MgInTeI in R3m by r2SCAN+rVV10 → magnetization M 0.00 μB per atom
ZnCrSe2 in P-4m2 by HSEsol (remark: the magnetic order is undecided) → magnetization M 1.00 μB per atom